Calculated properties

We ran DFT (r2SCAN) on SrPdFeSb2 in F222, No. 22 (remark: doubtful: it includes the strain energy of another functional's geometry) and found that its formation enthalpy is -0.55 eV atom⁻¹.
We ran hybrid DFT (HSE06) on orthopyroxene magnesium metagermanate and found that its m_e* is 0.39 mₑ.
When Y2ZrN3 in P-3m1, No. 164 is calculated with DFT (r2SCAN), the V/N is 13.6 A^3/atom.
When CaZnO2 in Pmmn (+1.2% biaxial strain in the (001) plane) is calculated with PET-OMAD-S (machine-learned potential), the strain-induced change in total energy is 2.760 meV per atom and the mean biaxial stress (tension positive) is 3.144 GPa.
We ran r²SCAN+D3(BJ)+SOC on Ti15Al6Bi2As in Fmmm (remark: doubtful: it includes the strain energy of another functional's geometry) and found that its formation enthalpy is -0.38 eV atom⁻¹.
When C5H4N2O2 in P21/m (-2% uniaxial strain along [010]) is calculated with rVV10, the computed band gap is 2.70 eV.
We ran MACE-MPA-0 (machine-learned potential) on MnFe2Pt2Pd5 in P4/mmm, No. 123 and found that its wavenumber of the lowest-lying optical phonon at the Brillouin zone centre (negative if imaginary) is 42.31 cm⁻¹.
When TiPtO4 in P2/m is calculated with SevenNet-l3i5 (machine-learned potential), the V/N is 11.0 A^3/atom.
We ran hybrid DFT (HSE06) on Sr2AlNbO6 in P4/mmm (-2% uniaxial strain along [001]) and found that its average Poisson strain is 0.471 %.
We ran HSE06+D3 on POF in P2_1, No. 4 (uniaxial strain ∥ [001]: +1.2%) and found that its a is 4.747 Å, its unit-cell edge length b is 4.408 Å, its lattice parameter c is 5.065 Å, its volumetric mass density is 2.163 g/cm³, its average nearest-neighbor distance is 1.593 Å and its shortest O–neighbor distance in the first coordination shell is 1.605 Å.
When FeCoNi6 in Cmcm (-0.5% biaxial strain in the (010) plane) is calculated with MACE-MPA-0 (machine-learned potential), the V/N is 11.0 A^3/atom.
We ran DFT (r2SCAN) on BF2 in Fm-3m and found that its computed band gap is 0.00 eV.
When ScPtCu2 in P4/mmm, No. 123 is calculated with DFT (r2SCAN), the density of states within about 0.2 eV of the Fermi energy is 0.585 states/eV per atom, the Fermi-surface average of v_F is 4.653 10⁵ m/s, the shear modulus (VRH average) is 39.31 GPa, the Young's modulus E in the Hill approximation is 108.2 GPa, the C11 is 200.9 GPa and the C12 is 138.8 GPa.
When CsRbNaYCl6 in F-43m (-1.6% biaxial strain in the (001) plane) is calculated with hybrid DFT (HSE06), the computed band gap is 6.52 eV.
When Cu4Pb2SeSTe4 in Cm, No. 8 is calculated with PET-OMAD-S (machine-learned potential), the V/N is 26.9 A^3/atom.
When NiAlPb in F-43m, No. 216 is calculated with WC, the bulk modulus K is 94 GPa.